First-principles data

## In₃GaAlPAs₄ [Cm]
r2SCAN results
formation energy: -0.4 eV atom⁻¹

## Ge₃Si₃N₈ [C2], point defect V_Si⁰ (site 1 of 2), 28-atom supercell
PBEsol results
total spin moment ms of the cell: 4 μ_B
max. atomic spin moment ms: 0.241 μ_B

## PbTe, two-dimensional (2D) nanosheet
PBEsol results
conduction band minimum below the vacuum level: 3.4 eV

## Zr₂Sn₂S₇Se [Cm], point defect V_S⁰ (site 3 of 5), 24-atom supercell
PBE results
calculated maximum gap around the Fermi energy: 0.507 eV
calculated HOMO-LUMO gap: 0.507 eV

## ZrVC₂ (110) [P4/mmm], slab thickness = 6.7 Å
PBEsol results
electronic density of states near the Fermi level (within about 0.2 eV): 0.360 states/eV per atom

## hexagonal-diamond Ge (10-10) [P6₃/mmc], H-capped slab of thickness 13.9 Å
PBEsol results
ionisation energy: 4.2 eV

## PbS, two-dimensional (2D) nanosheet
SCAN results
ionisation energy: 4.4 eV

## IrRu₂Fe₆Ni₃ [Cmmm]
PBEsol results
mean interatomic distance between iridium and its 10 nearest neighbouring atoms: 2.557 Å